According to DFT-PBE, I substituting for Se in a sheet of SnSeTe (8.33% I) has a D(E) averaged from about 0.4 eV below to about 0.4 eV above EF of 0.328 states/eV per atom.

According to DFT (LDA), the rhombohedral Al2CTe(11-20) surface (R3m, no. 160) (thickness t = 9.0 Å) has an EA of 4.0 eV.

According to DFT-PBE, a neutral V(Fe) center in rhombohedral bismuth iron oxide (30-atom supercell) has a calculated largest gap near EF of 0.425 eV and a calculated E_gap (HOMO-LUMO) of 0.000 eV.

At the r2SCAN+rVV10 level, a Ru(Os) center in A15 Mo3Os (Pm-3n, no. 223) (1/8 substitution) (remark: doubtful: it includes the strain energy of another functional's geometry) shows an energy of substitution of 0.2 eV.

According to DFT (LDA), rhombohedral GeTiO3 (R-3, no. 148) has a formation enthalpy of -2.5 eV/atom.

At the PBE+D3 level, triclinic CdHgZnTe3 (P1, no. 1) shows a hole effective mass mh* harmonically averaged over directions of 0.088 m₀.

According to DFT-r2SCAN, an O(N) center (site 1 of 4) in rhombohedral Hf4Ti3N7 (R-3m, no. 166) (14.3% O substitution) has a D(E) averaged from about 0.4 eV below to about 0.4 eV above EF of 0.384 states/eV per atom.

At the DFT-r2SCAN level, rhombohedral ordered In0.2Ga0.8Sb (R3m, no. 160) (remark: doubtful: it includes the strain energy of another functional's geometry) shows a formation enthalpy of -0.2 eV/atom.

According to vdW-DF-cx, FeNi4 (Immm) (remark: doubtful: it includes the strain energy of another functional's geometry) has a formation enthalpy of 0.0 eV/atom.

According to PBE0@PBE, a neutral V(Te) center in chalcopyrite lithium indium ditelluride (I-42d, no. 122) (32-atom supercell) has a calculated largest gap near EF of 2.444 eV and a calculated E_gap (HOMO-LUMO) of 2.444 eV. Experimentally, undoped LiInTe2 (chalcopyrite, I-42d) has a band gap of 1.46 eV.

At the DFT-PBEsol level, the FeB-type hafnium monosilicide(010) surface (Pnma, no. 62) (thickness t = 3.8 Å) shows a mean distance to the closest neighbouring atom of 2.561 Å, a distance between the top and bottom atomic planes of the slab of 2.145 Å and a shortest interatomic contact of 2.437 Å.

At the SCAN level, the (110) face of galena (lead sulphide) (Fm-3m, no. 225) (thickness t = 10.6 Å) shows an EA of 4.3 eV. In the lab, PbS (Fm-3m) shows an electron affinity of 4.6 eV (300 K).

According to r2SCAN+rVV10, a two-dimensional (2D) nanosheet of Sb3In2GaSe6Te3 (remark: doubtful) has an ionisation energy of 4.7 eV.

At the RPBE level, hexagonal ZrSSe (P63mc, no. 186) (remark: doubtful) shows a D(E) averaged from about 0.2 eV below to about 0.2 eV above EF of 0.151 states/eV per atom.

At the DFT-HSE06 level, the (100) surface of GeSi2N4 (P21/m) (13.5 Å film) shows an EA of 5.4 eV.

At the DFT-PBE level, the (11-20) surface of LaY (R3m) (5.5 Å film) shows a γ_surf of 0.9 J m⁻².

At the DFT-PBE level, the (11-20) surface of wurtzite InN (P63mc) (7.1 Å film) shows an ionisation energy of 5.3 eV.

At the MACE-MPA-0 (machine-learned potential) level, the (100) surface of IrPtO4 (P-421m) (6.9 Å film) shows a γ_surf of 1.4 J m⁻².

According to DFT-r2SCAN, the orthorhombic nickel monogermanide(010) surface (Pnma, no. 62) (thickness t = 5.2 Å) has a D(E) averaged from about 0.4 eV below to about 0.4 eV above EF of 0.541 states/eV per atom.

At the DFT (LDA) level, the monoclinic Rh2Al9(001) surface (P21/c, no. 14) (thickness t = 8.6 Å) shows a workfunction of 4.3 eV.

According to HSEsol, the CuPt-ordered GaP0.5As0.5(11-20) surface (R3m, no. 160) (thickness t = 3.9 Å) has an ionisation energy of 5.9 eV.

At the MACE-MPA-0 (machine-learned potential) level, hexagonal titanium monoaluminide (P-6m2, no. 187) shows a volume per atom of 16 Å³/atom.

According to DFT-PBE, monoclinic LaYTaNbO8 (C2, no. 5) (remark: doubtful: it includes the strain energy of another functional's geometry) has a ΔH_mix relative to LaYTa2O8 (C2) and LaYNb2O8 (C2) of 0.552 meV atom⁻¹.

According to DFT-PBEsol, orthorhombic Hf2VNbN4 (Pmm2, no. 25) has a cell parameter a of 2.998 Å, a unit-cell parameter b of 5.359 Å, a unit-cell parameter c of 5.176 Å, a calculated density of 11.12 g/cm^3, a mean distance to the closest neighbouring atom of 2.162 Å and an average distance between V and its 6 nearest neighbours of 2.141 Å.